crystal & system & theory & remark & I$_{IR}$ per cell (E ⊥ surface) [km/mol] \\
\hline
otherwise hydrogen-saturated 2×1 silicon (001) surface & band of the scissor of BH2 bonded to Ge and Si (one mode per cell) at the reacting site after the step B2H6(g) → BH3* + BH3(g) (at the two atoms of one dimer (bare Si and bare Ge)), lateral cell size 2.4 nm² & DFT (PBEsol) & not checked against measurements; the product may have lower forms & 10 \\
α-cristobalite SiO2(101) with 4.9 single silanols per nm² & band of the antisymmetric Si-O stretch of O bonded to two Si (one mode per cell) at the reacting site after the step O-H* + SiH2I2 → O-SiH2I* + HI, 1.6 nm² cell & r2SCAN+rVV10 & not checked against measurements; the product may have lower forms & 300 \\